Simulation summary

Task: estimate the r2SCAN result for Zr3NbC4 [R-3m] (+2% biaxial strain in the (0001) plane).
Answer: ε_⊥ (normal to the (0001) plane) -1.073 %

Task: estimate the rev-vdW-DF2 result for SnBi2Sb2Te7 [P3m1, No. 156] (+1.6% equibiaxial strain in (0001)).
Answer: ε_⊥ (normal to the (0001) plane) -1.785 %

Task: estimate the PBE result for Bi2RuFeO6 [R3] (-1.2% biaxial strain in the (0001) plane) (remark: not the ground state).
Answer: ε_⊥ (normal to the (0001) plane) 1.855 %

Q: What does PBE+D3(BJ) give for TaMoSSe3 [P3m1, No. 156] (+2% equibiaxial strain in (0001))?
A: The ε_⊥ (normal to the (0001) plane) is -0.620 %.

Task: estimate the r2SCAN result for HfWN2 [P-6, No. 174] (+2.25% equibiaxial strain in (0001)).
Answer: ε_⊥ (normal to the (0001) plane) -1.002 %

Task: estimate the PBEsol result for Ag5InAsO6 [P312, No. 149] (+1% equibiaxial strain in (0001)).
Answer: ε_⊥ (normal to the (0001) plane) -0.747 %

Task: estimate the PBEsol result for ZrSiC2 [P3m1] (+2% biaxial strain in the (0001) plane).
Answer: ε_⊥ (normal to the (0001) plane) -1.303 %

Task: estimate the PBE+D3(BJ) result for PbZnI4 [P3m1] (-2.4% biaxial strain in the (0001) plane).
Answer: ε_⊥ (normal to the (0001) plane) 1.644 %

Task: estimate the PBEsol result for 8H-ZnS (+1% equibiaxial strain in (0001)).
Answer: ε_⊥ (normal to the (0001) plane) -0.638 %

Task: estimate the PBE result for hcp Co (-1.5% equibiaxial strain in (0001)).
Answer: ε_⊥ (normal to the (0001) plane) 0.849 %

Q: What does PBE+D3(BJ) give for trigonal Se [P3221] (-0.5% biaxial strain in the (0001) plane)?
A: The ε_⊥ (normal to the (0001) plane) is 0.275 %.

Q: What does PBE give for 2H-CuAlO2 [P63/mmc, No. 194] (-3.6% equibiaxial strain in (0001))?
A: The ε_⊥ (normal to the (0001) plane) is 1.105 %.

Q: What does PBEsol give for Cd5SeTe4 [R3m, No. 160] (-2.4% equibiaxial strain in (0001))?
A: The ε_⊥ (normal to the (0001) plane) is 2.075 %.

Q: What does r2SCAN give for Zr2CSn MAX phase (+0.75% equibiaxial strain in (0001))?
A: The ε_⊥ (normal to the (0001) plane) is -0.499 %.

Q: What does rev-vdW-DF2 give for CdGe2I6 [P-3m1] (+1% biaxial strain in the (0001) plane)?
A: The ε_⊥ (normal to the (0001) plane) is -0.736 %.

Task: estimate the PBE result for wurtzite MgO [P63mc] (+2.25% biaxial strain in the (0001) plane).
Answer: ε_⊥ (normal to the (0001) plane) -5.001 %

Task: estimate the PBEsol result for PdNi [R-3m, No. 166] (+1% equibiaxial strain in (0001)).
Answer: ε_⊥ (normal to the (0001) plane) -0.732 %

Q: What does PBE+D3(BJ) give for WMoSe2Te2 [P-6m2, No. 187] (-1.2% equibiaxial strain in (0001))?
A: The ε_⊥ (normal to the (0001) plane) is 0.505 %.

Task: estimate the PBEsol result for Al2PSb [R3m, No. 160] (+1% equibiaxial strain in (0001)).
Answer: ε_⊥ (normal to the (0001) plane) -0.541 %

Task: estimate the PBE result for CSi3 [R3m] (-2.4% biaxial strain in the (0001) plane).
Answer: ε_⊥ (normal to the (0001) plane) 1.802 %

Q: What does PBE+D3(BJ) give for MoReS3Se [P3m1, No. 156] (+3% equibiaxial strain in (0001))?
A: The ε_⊥ (normal to the (0001) plane) is -2.387 %.

Q: What does r2SCAN give for Mg4Zn3O7 [R-3m] (-1.2% biaxial strain in the (0001) plane)?
A: The ε_⊥ (normal to the (0001) plane) is 0.646 %.

Q: What does PBE give for greenockite (CdS) (+1% equibiaxial strain in (0001))?
A: The ε_⊥ (normal to the (0001) plane) is -0.856 %.

Q: What does PBE+D3(BJ) give for SnSSe [P3m1] (+0.8% biaxial strain in the (0001) plane)?
A: The ε_⊥ (normal to the (0001) plane) is -0.672 %.

Task: estimate the PBEsol result for Na3As-type Rb3Sb (+1.2% equibiaxial strain in (0001)).
Answer: ε_⊥ (normal to the (0001) plane) -0.332 %

Task: estimate the r2SCAN result for Ta4VN5 [P-6m2] (+0.8% biaxial strain in the (0001) plane).
Answer: ε_⊥ (normal to the (0001) plane) -0.263 %

Q: What does PBEsol give for ScGaAl2N4 [P3m1, No. 156] (-1.5% equibiaxial strain in (0001))?
A: The ε_⊥ (normal to the (0001) plane) is 1.059 %.

Q: What does PBE give for Ga4PAs3 [R3m, No. 160] (+0.5% equibiaxial strain in (0001))?
A: The ε_⊥ (normal to the (0001) plane) is -0.208 %.

Task: estimate the PBE result for R8 Ge (+3% equibiaxial strain in (0001)).
Answer: ε_⊥ (normal to the (0001) plane) -1.741 %

Task: estimate the PBE+D3(BJ) result for WSTe [P-6m2, No. 187] (-1.2% equibiaxial strain in (0001)).
Answer: ε_⊥ (normal to the (0001) plane) 0.461 %

Q: What does PBEsol give for In2AlGaO6 [R3, No. 146] (+0.8% equibiaxial strain in (0001))?
A: The ε_⊥ (normal to the (0001) plane) is -0.691 %.

Q: What does rev-vdW-DF2 give for h-BN (+1% equibiaxial strain in (0001))?
A: The ε_⊥ (normal to the (0001) plane) is 0.168 %.